Calculated properties

Crystal & Space group & System & Functional & Average ¹⁷O chemical shift [ppm] & Maximum span of the ¹⁷O chemical shielding tensor [ppm] \\
\hline
Ti3Zn2O8 & P4332, no. 212 & element: O & GIPAW in r²SCAN-L, on the structure from r²SCAN & 426 & 346 \\